DFT results

| Compound | Symmetry | Case | Functional | Remark | Axial ¹⁰⁷Ag hyperfine coupling b (A∥ = a + 2b) [MHz] |
|---|---|---|---|---|---|
| alpha-Al2O3 | R-3c | Ag interstitial, charge 0, spin 1/2, about C3 symmetry, nucleus: Ag with 2 Al at 2.17 to 2.41 Å and 6 O at 2.22 to 2.27 Å, part of the defect, 2.17 Å from the atom with the most spin | DD-PBE0 on HSE06 geometries | transition-metal guests' couplings missed their lab check; this charge is never the stable one | -23.4 |
| 4H-CSi | - | Ag dopant on a Si site, 4H polytype, charge -1, spin 1, on the hexagonal site of Si, about C3v symmetry, nucleus: Ag with 4 C at 2.13 to 2.15 Å, part of the defect, 2.14 Å from the atom with the most spin | PBEsol on HSE06 geometries | transition-metal guests' couplings missed their lab check; the orbital term is left out, and may be large | 9.97 |
| zinc-blende SiGe | F-43m | Ag on Si's site, an ordered alloy, charge -1, spin 1, about C3v symmetry, nucleus: Ag with 4 Ge at 2.44 to 2.51 Å, part of the defect and with the most spin | PBEsol on HSE06 geometries | transition-metal guests' couplings missed their lab check; the ground state is unsure; the orbital term is left out, and may be large | 5.86 |